Within PBE+D3(BJ), a neutral sulfur self-interstitial (S$_{i}$) in ordered AlSe$_{0.5}$S$_{0.5}$ (P$\bar{6}$m2) (under +1.5% of biaxial strain in the (0001) plane (on the ordered crystal's own axes), 32-atom cell, from the pure elements) is found to have a formation energy of -1.0 eV.

Within GGA-PBEsol, ordered HfGe$_{0.5}$Si$_{1.5}$ (C2) is found to have a volume of 16 Å³ per atom.